| Formula | Case | Method | Remark | Change in adsorption energy relative to the clean surface (positive = weaker binding) [eV] |
|---|---|---|---|---|
| Rh(hfac)(CO)2 adsorbed on Rh(211) precovered with 11.2 B per nm² | 1.78 nm² cell, hfac: hexafluoroacetylacetonate | r2SCAN+rVV10//rev-vdW-DF2 | the same calculation in rev-vdW-DF2 missed its lab check on clean surfaces; the slab's lower magnetic state isn't used; it binds differently on the clean surface | 0.70 |